| Compound | Space group | Case | Functional | Remark | Mean dopant-site bond length (CN = 5) [angstrom] |
|---|---|---|---|---|---|
| C₅Y₄ | Pbam | Zr on the Y site (Zr_Y) (5-fold site), 1 out of 16 | r2SCAN | doubtful: the cells may differ in a second way, such as a distortion that only some of them made, so their differences needn't come from the stated change | 2.372 |
| CdO₄SnZn | Pmma | Cl on the O site (Cl_O) (5-fold site), 6.25% Cl-doped | r2SCAN | doubtful: the result may have an error that comes from the set-up or the analysis | 2.661 |
| InTeZr | P4/nmm | P on the Te site (P_Te), 1 out of 8 | r2SCAN | doubtful: the result may have an error that comes from the set-up or the analysis | 2.825 |
| S₃SeTaTl₃ | R3m | Hg on the Tl site (Hg_Tl), 1 out of 12 | HSE06 | doubtful: the result may have an error that comes from the set-up or the analysis | 3.184 |
| HfW3N2 | P4mm | Bi substituting for W (site 3 of 3), 16.7% Bi | r2SCAN | doubtful: the cell's symmetry or starting geometry may have kept it from a lower structure | 2.321 |
| monoclinic C₅Nb₆ | - | Ag on the Nb site (Ag_Nb) (site 2 of 2), 1 out of 18 | r2SCAN | doubtful: a label or description may not fit the structure that was computed | 2.508 |
| I₂O₂Sr₂Zn | C2/m | Se on the I site (Se_I), 1 out of 12 | HSE06 | doubtful: the result may have an error that comes from the set-up or the analysis | 3.061 |
| alpha-tungstia | P4/ncc | Ni on the W site (Ni_W), 12.5% Ni-doped | r2SCAN | doubtful: the cells may differ in a second way, such as a distortion that only some of them made, so their differences needn't come from the stated change | 1.819 |
| Ge₃Sr | I4/mmm | Ga on the Ge site (Ga_Ge) (site 2 of 2), 1 out of 24 | r2SCAN | doubtful: the k-mesh, or the interpolation on it, may be too coarse | 2.725 |
| Ga₂GeO₅ | Pnnm | C on the Ga site (C_Ga) (5-fold site), 1 out of 8 | r2SCAN | doubtful: a label or description may not fit the structure that was computed | 1.662 |
| LaSe2 | C2/m | As substituting for Se (next to 4 La and 1 Se), 1 in 16 | r2SCAN | doubtful: the cells may differ in a second way, such as a distortion that only some of them made, so their differences needn't come from the stated change | 3.033 |
| SrSnO3 | Imma | Ce substituting for Sr, 25% Ce | PBEsol | doubtful | 2.446 |